Computed values

Compound & Space group & Case & Theory & Remark & Result & experiment \\
\hline
BaSrPdHg & F-43m & - & r²SCAN+rVV10 & - & enthalpy of formation -0.49 eV atom⁻¹ & - \\
Li2MgCl4 & Fd-3m & - & r²SCAN+U, scaled to measurement & - & E_em(Mn²⁺) from r²SCAN+U 2.50 eV & - \\
Si: silicon with 2 B added and 1 Si removed, structure 51343b & - & - & our DFT code (PBEsol) & - & relative energy (starting structure = 0) -0.26 eV & - \\
Ca6AlSbO2 & P4/mmm & (111) face & r2SCAN meta-GGA & - & specific surface energy 0.87 J/m2 & - \\
LuYIr2 & Fm-3m & - & r2SCAN meta-GGA & - & mean atomic volume 19.2 Å³ per atom & - \\
CsPt2Ge2 & I4/mmm & - & DFT (PBE) & - & enthalpy of formation -0.31 eV atom⁻¹ & - \\
B2 cesium hydride & - & - & r2SCAN meta-GGA & - & ρ_calc 4.01 g/cm3; formation energy with respect to competing phases 15 meV atom⁻¹; E_coh 1.75 eV atom⁻¹ & CsH (Fm-3m): cohesive energy = 82 kcal/mol, or 1.78 eV per atom (atomization energy per formula unit); CsH (rock salt, Fm-3m): density = 3.41 g/cm³ (X-ray density) \\
ordered Ta0.8Nb0.2C & I4/m & - & r2SCAN meta-GGA & - & ρ_calc 13.07 g/cm3; formation energy with respect to competing phases 7 meV atom⁻¹; E_coh 8.31 eV atom⁻¹; density of states at the Fermi energy 0.31 per eV per atom & - \\
ThPt3Ge & P4mm & - & r2SCAN meta-GGA & - & mean atomic volume 19.1 Å³ per atom & - \\
surface of H3CO–Si–Si(O)–CH3 dimers at a strain of +1% & - & - & Quantum ESPRESSO (PBE, equivalent core) & - & ΔBE(Si 2p, left atom) 0.68 eV; Si 2p core-level shift of the right atom 0.59 eV & - \\
BaOs2Si2 & I4/mmm & (001) face & r2SCAN meta-GGA & - & specific surface energy 0.95 J/m2 & - \\
thorium diantimonide (ThSb2) & P4/nmm & - & DFT (PBE) & - & net magnetic moment μ 0.00 Bohr magnetons per atom & - \\
SrZrTeO6 & P312 & - & r²SCAN+rVV10 & - & mean atomic volume 14.7 Å³ per atom & - \\
Ni4As3Te2 & R3m & - & r2SCAN meta-GGA & - & mean atomic volume 17.7 Å³ per atom & - \\
palmierite-type barium orthovanadate & - & - & r2SCAN meta-GGA & - & r2SCAN electronic dielectric constant 3.68 & - \\
10^19.4 cm⁻³ Nb-doped MoS2 from growth at 1100 °C and anion share 0.9 & - & - & HSE06 defect energies with mass action & an upper limit & decimal logarithm of the compensation charge density in cm⁻³ 12 & - \\